Calculated properties

## CsRbLi2ZrSe4 (P2)
DFT-PBEsol results
harmonic mean of the directional hole effective masses: 0.954 mₑ
modulus of rigidity (Hill average): 10.21 GPa
E_VRH: 25.43 GPa
Poisson's ratio νH in the Hill approximation: 0.246
polycrystalline longitudinal elastic wave velocity vl: 2.776 km/s